[r2SCAN] GaPbTlBr6 (P3): density = 5.430 g/cm³, mean distance to the nearest neighbour = 2.678 Å, lattice constant a = 7.259 Å, lattice constant c = 6.437 Å, mean distance from the Br site to its first shell of neighbours = 2.561 Å
[r2SCAN] RuAl (P4/mmm): density = 8.015 g/cm³, mean distance to the nearest neighbour = 2.583 Å, lattice constant a = 2.986 Å, lattice constant c = 2.976 Å, mean distance from the Ru site to its 4 nearest neighbours = 2.583 Å [observed: RuAl (B2, Pm-3m): density 7.95 g/cm³]
[r2SCAN] GaAlAg2S4 (I-4): density = 4.281 g/cm³, mean distance to the nearest neighbour = 2.339 Å, lattice constant a = 5.745 Å, lattice constant c = 10.36 Å, mean distance from Ga to its 4 nearest neighbours = 2.285 Å, mean distance from Al to its 4 nearest neighbours = 2.260 Å
[r2SCAN] Ti6CN5 (P-6m2): density = 5.149 g/cm³, mean distance to the nearest neighbour = 2.149 Å, lattice constant a = 2.910 Å, lattice constant c = 16.23 Å, mean distance from the Ti site to its 6 nearest neighbours = 2.157 Å
[r2SCAN+D3(BJ)] GaYTe3 (Cmc2_1): density = 5.286 g/cm³, mean distance to the nearest neighbour = 2.703 Å, lattice constant a = 4.258 Å, lattice constant b = 22.57 Å, lattice constant c = 7.080 Å, mean distance from Y to its 6 nearest neighbours = 3.062 Å
[r2SCAN] In3BN3P (P3m1): density = 5.997 g/cm³, mean distance to the nearest neighbour = 1.987 Å, lattice constant a = 3.448 Å, lattice constant c = 11.51 Å, mean distance from the In site to its first shell of neighbours = 2.146 Å
[PBEsol] Sn8AgCu (C222): density = 7.709 g/cm³, mean distance to the nearest neighbour = 2.769 Å, lattice constant a = 6.448 Å, lattice constant b = 11.59 Å, lattice constant c = 6.463 Å, mean distance from the Cu site to its 8 nearest neighbours = 2.760 Å
[r2SCAN] MnCo (Pm-3m): density = 8.248 g/cm³, mean distance to the nearest neighbour = 2.460 Å, lattice constant a = 2.841 Å, mean distance from the Co site to its 8 nearest neighbours = 2.460 Å